Calculated properties

Formula; Symmetry; System; Method; Remark; Result
Gd2Zn(SO4)2(TeO3)2; No. 2; -; r2SCAN and HSE06; -; static permittivity 9.2
trilayer nickelate La4Ni3O8; -; -; r2SCAN+U; -; net moment 0.00 μB per atom
matlockite-type BaClF; No. 129; conduction electrons; HSE06+SOC; -; "Seebeck coefficient at 600 K (doping 1e+18 per cm³) -511 μV/K; Seebeck coefficient at 600 K (doping 1e+19 per cm³) -315 μV/K; Seebeck coefficient at 600 K (doping 1e+20 per cm³) -136 μV/K"
Cs4Fe2O5; No. 15; -; r2SCAN+U; without LO-TO splitting; top optical phonon 726 cm⁻¹
orthorhombic perovskite NdCoO3; -; -; r2SCAN+U; without LO-TO splitting; top optical phonon 704 cm⁻¹
GeVO4; No. 109; -; r2SCAN+U; without LO-TO splitting; top optical phonon 835 cm⁻¹
SrCa2Sb2; P-3m1; at 300 K; r2SCAN+rVV10; -; "median free path (heat carriers) 28 nm; median speed (heat carriers) 2.1 km/s; median lifetime (heat carriers) 11 ps"
Ag2HgSnTe3S; No. 8; -; r2SCAN+SOC; The undoped crystal's own electrons and holes change the coefficient by 10 μV/K or more up to 10¹⁸ per cm³ at 300 K, up to 10¹⁹ at 600 K and up to 10²⁰ at 900 K, and the second set's often at heavier doping and lower temperature too. Those values, of which some even have their sign reversed, hang on the gap, and on giving electrons and holes the same relaxation time. r2SCAN usually makes a gap too narrow. HSE06 gives these bands a gap of 0.43 eV; "undoped Seebeck coefficient (best conducting, 300 K) -11 μV/K; undoped Seebeck coefficient (best conducting, 600 K) -31 μV/K; undoped Seebeck coefficient (best conducting, 900 K) -28 μV/K; undoped Seebeck coefficient (second, 300 K) -238 μV/K; undoped Seebeck coefficient (second, 600 K) -185 μV/K; undoped Seebeck coefficient (second, 900 K) -160 μV/K"
LaHfTaO6; No. 163; -; r2SCAN; -; "electron Frohlich coupling 5.11; electron polaron binding 370 meV; hole Frohlich coupling 4.40; hole polaron binding 322 meV; mean longitudinal polar phonon 68 meV"
FeGaTeO6; No. 163; at 300 kelvin; r2SCAN+U; -; "lattice thermal conductivity within one 100 nm grain (a) 6.2 W/(m K); lattice thermal conductivity within one 100 nm grain (b) 6.2 W/(m K); lattice thermal conductivity within one 100 nm grain (c) 5.5 W/(m K)"
Co21Ga2B6; Fm-3m; -; r2SCAN; -; "mean phonon frequency (Co) 212 cm-1; mean phonon frequency (Ga) 155 cm-1; mean phonon frequency (B) 497 cm-1"
Ag2Al2Te3S; C2; -; r2SCAN+rVV10 and r2SCAN; -; "largest longitudinal e 0.21 C/m²; largest longitudinal d 4.7 pC/N; largest shear d 10.5 pC/N; size of hydrostatic d 1.6 pC/N; largest longitudinal g 55.5 mV m/N; largest thickness coupling k2 0.7 %"
Ag2BeGeS4; I-4; -; r2SCAN; -; "largest shear thickness coupling k2 5.5 %; largest clamped film e31f 0.37 C/m²; largest harvesting figure 1.7 GPa"
Ag2HgGeTe2S2; Fmm2; -; r2SCAN+SOC; The undoped crystal's own electrons and holes change the coefficient by 10 μV/K or more up to 10¹⁹ per cm³ at 300 K, up to 10²⁰ at 600 K and up to 10²⁰ at 900 K, and the second set's often at heavier doping and lower temperature too. Those values, of which some even have their sign reversed, hang on the overlap, and on giving electrons and holes the same relaxation time. r2SCAN can close a real gap. HSE06 gives these bands a gap of 0.43 eV; "undoped Seebeck coefficient (300 K) -31 μV/K; undoped Seebeck coefficient (600 K) -40 μV/K; undoped Seebeck coefficient (900 K) -48 μV/K"
SnTa3(PO4)6; No. 146; -; PBEsol+U; -; highest polar longitudinal frequency 1221 cm-1
LaAuSn; No. 186; -; r2SCAN+SOC; The undoped crystal's own electrons and holes change the coefficient by 10 μV/K or more up to 10²⁰ per cm³ at 300 K, up to 10²⁰ at 600 K and up to 10²⁰ at 900 K, and the second set's often at heavier doping and lower temperature too. Those values, of which some even have their sign reversed, hang on the overlap, and on giving electrons and holes the same relaxation time. r2SCAN can close a real gap; "undoped Seebeck coefficient with scattering by density of states (300 K) 57 μV/K; undoped Seebeck coefficient with scattering by density of states (600 K) 23 μV/K; undoped Seebeck coefficient with scattering by density of states (900 K) 29 μV/K"
Ga3Al2P3S3; No. 25; -; r2SCAN; signs depend on the cell's orientation; "second-harmonic coefficient (d31) -20.2 pm/V; second-harmonic coefficient (d32) 18.0 pm/V; second-harmonic coefficient (d33) -5.34 pm/V"
γ-Li3PS4; -; -; r2SCAN; -; "electronic permittivity 3.86; ionic permittivity 2.47; refractive index 1.97; birefringence 0.024; reflectance below the gap 0.106; electronic polarisability 18.3 Å³ per formula unit"
Rh2Sb; Pnma; -; PBEsol+SOC; -; "plasma energy (a) 2.1 eV; plasma energy (b) 2.3 eV; plasma energy (c) 2.9 eV"
Ag2ZnSiSe4; I-4; -; r2SCAN; -; "highest mode slope 7.2 cm-1/GPa; highest mode Gruneisen parameter 1.06; least Gruneisen parameter of modes from 50 cm-1 0.4; bulk modulus 58 GPa"
cubic Na3Sb; Fm-3m; -; HSE06+SOC; -; "undoped conductivity over relaxation time (600 K) 0.00050 ×10¹⁸ per Ω m s; undoped conductivity over relaxation time (900 K) 0.023 ×10¹⁸ per Ω m s"
SrMg3SnN4; No. 8; -; r2SCAN; -; "largest longitudinal e 1.36 C/m²; largest longitudinal d 14.3 pC/N; largest shear d 18.6 pC/N; size of hydrostatic d 4.4 pC/N; largest longitudinal g 84.5 mV m/N; largest thickness coupling k2 7.4 %"
ZnRh2O4 spinel; -; at 600 kelvin; r2SCAN; -; "frequency below which heat is carried in 100 nm grains (50%) 105 cm-1; frequency below which heat is carried in 100 nm grains (90%) 247 cm-1"
Ba4FeRuO8; Cmmm; -; r2SCAN+U; -; "rms displacement at 298 K (Ba, a) 0.081 Å; rms displacement at 298 K (Ba, b) 0.073 Å; rms displacement at 298 K (Ba, c) 0.082 Å; rms displacement at 298 K (Fe, a) 0.075 Å; rms displacement at 298 K (Fe, b) 0.069 Å; rms displacement at 298 K (Fe, c) 0.075 Å"